DFT results

Mo2CoNi (P4/mmm) was studied in PBEsol+DMFT, where its maximum dynamically screened moment of a d shell in the paramagnetic state equals 0.391 μB and its largest unscreened (instantaneous) d-shell local moment equals 1.760 μB.